DFT results

According to HSE06, CuAu2In (P4/mmm, #123) has a DOS within ~0.2 eV of EF of 0.236 states/eV per atom and a Fermi-surface average of vF of 13.82 10⁵ m/s.

At the MACE-MPA-0+D3(BJ) (machine-learned potential) level, HfSeH2 (R-3m, #166) (-3% biaxial strain in the (0001) plane, other dimensions held) shows a softest optical mode frequency at q = 0 (negative if unstable) of 49.94 cm^-1.